Simulation summary

According to r²SCAN+rVV10, the ligand transfer F* + GaCl3 → Cl* + GaFCl2, which hands Cl to a top Zr atom (originally bonded to 5 F and 3 O) on fluorinated m-ZrO₂(-111), F areal density 18.0 × 10¹⁴ cm⁻² (periodic surface cell, 1.33 nm² in area) (remark: other bonds change too; the starting site has a lower form; the surface is metastable, as it has a lower form) has a length of the new Cl-Zr bond in the product of 2.36 Å.
According to r²SCAN+rVV10, the ligand transfer F* + GeCl4 → Cl* + GeFCl3, which hands Cl to a top Zr atom (originally bonded to 6 F) on ZrF₄ (β polymorph), (100) surface (periodic surface cell, 1.54 nm² in area) has a length of the new Cl-Zr bond in the product of 2.32 Å.